We ran GGA-PBEsol on the ordered In0.6Al0.4P0.2Sb0.8 (010) surface (Cm) (t_film = 6.6 Å) and found that its E_vac − E_CBM is 4.72 eV.
When the InCd2NaS4 (100) surface (I-42m) (t_film = 15.1 Å) is calculated with HISS, the E_vac − E_CBM is 4.29 eV.
We ran r²SCAN on the ordered K2Mg0.5Cd0.5Sn (11-20) surface (P-6m2) (t_film = 13.0 Å) and found that its E_vac − E_CBM is 2.78 eV.
We ran HSE on the (100) surface of HfSi2C3 (Imm2) (4.8 Å film) and found that its E_vac − E_CBM is 4.05 eV.
When a (100) slab of CuLi5O4 (≈10-Å-thick layer with the outermost Li substituted by K, indices in the ordered crystal's lattice basis) is calculated with HISS, the E_vac − E_CBM is 0.51 eV.
When the (10-11) surface of Li6UO6 (R-3m) (5.2 Å film) is calculated with HSEsol, the E_vac − E_CBM is 1.58 eV.
When a substitutional zinc impurity at the boron site in a sheet of UB₂O₆ (1 in 6) is calculated with r²SCAN (remark: doubtful), the E_vac − E_CBM is 7.74 eV.
We ran r2SCAN+SOC on the Bi2Ba4S (010) surface (C2/m) (t_film = 9.6 Å) and found that its E_vac − E_CBM is 1.91 eV.
We ran HSE03 on the BaSe2S (100) surface (P-42_1m) (t_film = 14.1 Å) and found that its E_vac − E_CBM is 3.76 eV.
We ran r²SCAN on the (11-20) surface of Cs2K2CdP2 (R-3m) (11.5 Å film) and found that its E_vac − E_CBM is 1.71 eV.
We ran mBEEF on the lanthanum scandate (11-20) surface (P-6m2) (t_film = 17.8 Å) and found that its E_vac − E_CBM is 4.07 eV.
We ran r2SCAN+SOC on a Br dopant on an I site (Br_I) (2-fold site) in a sheet of scandium oxyiodide (25% Br doping) (remark: doubtful) and found that its E_vac − E_CBM is 3.83 eV.
When a (010) slab of Li2KSb (≈14-Å-thick layer with the outermost Li substituted by In, indices in the ordered crystal's lattice basis) is calculated with HSE, the E_vac − E_CBM is 3.16 eV.
We ran HSE06+D3 on an atomically thin sheet of Bi3SbS2Te4 (Pm) (2-layer-thick film) (remark: doubtful) and found that its E_vac − E_CBM is 4.38 eV.
When an atomically thin sheet of tin(IV) selenide is calculated with rSCAN, the E_vac − E_CBM is 5.30 eV.
When the SiN2 (001) surface (Pa-3) (t_film = 11.1 Å) is calculated with r²SCAN, the E_vac − E_CBM is 2.25 eV.